DFT results

## GaNi₂P, (010)-oriented film, around 8 Å in thickness, indices relative to the ordered structure's axes, outermost P exchanged for Sb
HISS+SOC results
density of states within about 0.2 eV of the Fermi energy: 0.300 states/eV per atom

## (110) Pt₄RhV₅ surface (space group P4/mmm), d_slab = 3.8 Å
PBEsol results
density of states within about 0.2 eV of the Fermi energy: 1.296 states/eV per atom

## (111) PtMn₃ surface (space group Pm3̄m), d_slab = 6.2 Å
HSE06 results
density of states within about 0.2 eV of the Fermi energy: 0.344 states/eV per atom
near-EF spin polarization: -53.94 %
largest single-site spin moment (m_max): 3.977 Bohr magnetons

## (001) Zn₃Ag₄Zr₂ surface (space group Fmmm), d_slab = 13.4 Å
r2SCAN results
density of states within about 0.2 eV of the Fermi energy: 0.581 states/eV per atom

## Al₂CoIr, (110)-oriented film, ~10 Å thick, outermost Al replaced by Ge
HSE06 results
density of states within about 0.2 eV of the Fermi energy: 0.134 states/eV per atom

## Cs2WBr6 (space group Fm-3m), (111) surface, 18.3 Å film
optB88-vdW results
density of states within about 0.2 eV of the Fermi energy: 1.417 states/eV per atom

## (010) Pt₂YLa surface (space group Amm2), d_slab = 11.5 Å
PBEsol results
density of states within about 0.2 eV of the Fermi energy: 0.748 states/eV per atom

## Mo₂Y₂Ge₂C, (100)-oriented film, around 9 Å in thickness, indices relative to the ordered structure's axes, outermost Mo exchanged for W
PBEsol results
density of states within about 0.2 eV of the Fermi energy: 0.556 states/eV per atom

## (100) PtIrLa₃ surface (space group C2/m), d_slab = 14.2 Å
HSE06 results
density of states within about 0.2 eV of the Fermi energy: 0.545 states/eV per atom

## Nb4AlB (space group P4/mcc), (101) surface, 3.9 Å film
HSE06 results
density of states within about 0.2 eV of the Fermi energy: 0.542 states/eV per atom

## (101̄0) Pd₆Ge₂S surface (space group P6̄2m), d_slab = 12.0 Å
r2SCAN+SOC results
density of states within about 0.2 eV of the Fermi energy: 0.417 states/eV per atom

## NbRu5Si4 (space group P4/mmm)
r2SCAN results
remark: doubtful
density of states within about 0.2 eV of the Fermi energy: 0.339 states/eV per atom

## Ti2In (space group Cmcm), (010) surface, 14.4 Å film
PBEsol results
density of states within about 0.2 eV of the Fermi energy: 1.278 states/eV per atom

## La₅Mg₆Sr, (001)-oriented film, around 8 Å thick, {110} surface in the parent cubic setting, substitutional Lu on the outermost La sites
MVS results
remark: doubtful
density of states within about 0.2 eV of the Fermi energy: 0.812 states/eV per atom

## WNi3 (space group P63/mmc), (10-10) surface, 8.7 Å film
LDA results
density of states within about 0.2 eV of the Fermi energy: 0.781 states/eV per atom

## (101̄0) Ir₃VCa₂ surface (space group P6₃/mmc), d_slab = 9.5 Å
HSE06 results
density of states within about 0.2 eV of the Fermi energy: 0.384 states/eV per atom

## (101̄0) Sn₂Al₃RuY₃ surface (space group P6̄2m), d_slab = 18.6 Å
r2SCAN results
density of states within about 0.2 eV of the Fermi energy: 0.405 states/eV per atom

## Sn₄Ni₃Pt₂ (space group P3m1)
HSE06 results
density of states within about 0.2 eV of the Fermi energy: 0.338 states/eV per atom

## (100) PdTa₂ surface (space group P4/nmm), d_slab = 8.2 Å
r2SCAN+D3(BJ)-ATM results
density of states within about 0.2 eV of the Fermi energy: 0.876 states/eV per atom

## (001) In₃Pt₂Y₂ surface (space group C2/m), d_slab = 6.8 Å
r2SCAN+SOC results
density of states within about 0.2 eV of the Fermi energy: 0.605 states/eV per atom

## (101̄0) GaRuMg₂ surface (space group P6₃/mmc), d_slab = 7.5 Å
r2SCAN+SOC results
density of states within about 0.2 eV of the Fermi energy: 0.446 states/eV per atom

## (001) RhLaSi surface (space group P2₁3), d_slab = 9.5 Å
r2SCAN+D3(BJ)+SOC results
density of states within about 0.2 eV of the Fermi energy: 0.704 states/eV per atom

## (100) AlCuCa surface (space group I4/mmm), d_slab = 4.3 Å
MS0 results
density of states within about 0.2 eV of the Fermi energy: 0.753 states/eV per atom

## (100) W₄Nb surface (space group C2/m), d_slab = 6.5 Å
HSE03 results
density of states within about 0.2 eV of the Fermi energy: 0.858 states/eV per atom